Computed values

| Crystal | Symmetry | System | Method | Result |
|---|---|---|---|---|
| Ni3Pd2CoFe2 | C2/m, #12 | (010) biaxial strain, ε = +0.8% | EAM (force field) | strain energy 1.215 meV atom⁻¹; average of the two in-plane principal stresses (tension taken as positive) 1.953 GPa |
| Sn2S3Se | P21/m | -0.75% biaxial strain in the (001) plane | PBE+D3(BJ) | longest Se bond length in the first coordination shell 2.697 Å; relative change in the (001) interplanar spacing 0.702 % |